Calculated properties

1. tetragonal Rb2TiCl4Br2(100) surface (space group I4/mmm), 3.6 Å thin film: PBEsol γ_surf 0.11 J m-2